Calculated properties

Formula  Space group  Case  Functional  Remark  Calculated bandgap [eV]
Mn$_2$GaS$_4$  Fd-3m  -  hybrid DFT (HSE06)  not the ground state  0.00
SrNiF$_4$  Cmcm  -  DFT (r2SCAN)  -  2.59
tetragonal SrZrO3  I4/mcm  at 6 GPa  hybrid DFT (HSE06)  -  5.38
Ag$_2$CdSnTeS$_2$Se  Cm  ε = +2.4% along [010], all other strain components zero  SOGGA  -  0.00
WPt$_4$  I4/m  -  HISS  -  0.00
MgS  F-43m  -  vdW-DF3-opt2  -  3.34
Ti$_3$VS$_3$Se$_5$  P3m1  +3% [1-100] uniaxial strain  PBEsol+DMFT  -  0.00
Hf$_2$TaS$_2$Se$_4$  P3m1  ε = +1.6% along [0001], all other strain components zero  hybrid DFT (HSE06)  -  0.00